When Rb<sub>2</sub>PuO<sub>2</sub>Br<sub>4</sub> (space group No. 12) is calculated with r2SCAN+U, the O quadrupolar coupling constant C<sub>Q</sub> (absolute value) is 1.47 MHz, the position of the highest-frequency peak in the oxygen NQR spectrum is 0.441 MHz, the V<sub>zz</sub>(Br) is 11.9 ×10²¹ V/m², the EFG asymmetry (Br) is 0.85, the Br quadrupolar coupling constant C<sub>Q</sub> (absolute value) is 88.9 MHz and the position of the highest-frequency peak in the bromine NQR spectrum is 49.5 MHz.